{"compound": "AlAu₆Ba₂Mg", "space_group": "#166", "system": "europium-for-barium substitution, substitution level 1/6", "method": "MACE-MPA-0 (machine-learned potential)", "substitutional energy [eV]": 0.45}
{"compound": "C₂NiSc(100) surface", "space_group": "#129", "system": "8.3-Å-thick slab", "method": "SG4", "remark": "doubtful: it includes the strain energy of another functional's geometry", "γ_surf [J m-2]": 2.27}
{"compound": "In₃La₂Zn₂", "space_group": "#11", "system": "gold-for-zinc substitution, substitution level 1/8", "method": "r²SCAN", "remark": "doubtful: the average over energy may be far from the value at the Fermi level itself, and can even change the other way", "near-Fermi-level density of states (DOS, window half-width ≈ 0.4 eV) [states/eV per atom]": 0.471}
{"compound": "BPd₆Y₂(0001) surface", "space_group": "#166", "system": "9.3-Å-thick slab", "method": "DFT-LDA", "γ_surf [J m-2]": 1.56}
{"compound": "C₃GeSi₄", "space_group": "#31", "method": "r²SCAN", "unit-cell parameter a [Å]": 3.203, "b [Å]": 5.782, "unit-cell parameter c [Å]": 10.80, "mass density [g/cc]": 3.669, "avg. NN distance rNN [Å]": 1.949, "separation of the closest pair of atoms [Å]": 1.866}
{"compound": "cubic O₃Y₂", "space_group": "#206", "system": "phosphorus-for-oxygen substitution, substitution level 1/24", "observed": "undoped O3Y2 (Ia-3): band gap = 5.6 eV (approximate)", "method": "HISS", "computed largest eigenvalue gap in the neighborhood of the Fermi level [eV]": 2.549, "computed E_gap (HOMO-LUMO) [eV]": 2.549, "net spin magnetic moment per cell [μ_B]": 1, "largest on-site spin moment [μ_B]": 0.430}
{"compound": "Li₃Ni₂O₆Sb(010) surface", "space_group": "#12", "system": "13.4-Å-thick slab", "method": "r2SCAN+rVV10", "magnetic moment per atom [μB/atom]": 0.33}
{"compound": "I₃Ru", "space_group": "#148", "system": "two-dimensional crystal, 3-layer slab", "method": "r2SCAN+rVV10+SOC", "work function Φ [eV]": 5.47}
{"compound": "As₅Ga₆Sb", "space_group": "#25", "method": "RS-DDH", "computed largest eigenvalue gap in the neighborhood of the Fermi level [eV]": 0.655, "computed E_gap (HOMO-LUMO) [eV]": 0.655}
{"compound": "LaP₂Rh₂", "space_group": "#129", "system": "neutral lanthanum vacancy defect, vs. pure elements, 40 atoms/cell", "method": "SCAN", "remark": "doubtful: it includes the strain energy of another functional's geometry", "E_form [eV]": 5.21}
{"compound": "CsO₆Te₂", "space_group": "#227", "system": "neutral tellurium vacancy defect, 36-atom host supercell", "method": "HSE12+SOC", "remark": "doubtful: the run may have ended in a false, metastable or unconverged electronic or spin state", "near-Fermi-level density of states (DOS, window half-width ≈ 0.4 eV) [states/eV per atom]": 0.209}
{"compound": "SSe₃TaW", "space_group": "#156", "system": "neutral tungsten vacancy defect (next to 6 Se), vs. pure elements, 36 atoms/cell", "method": "rVV10", "E_form [eV]": 4.22}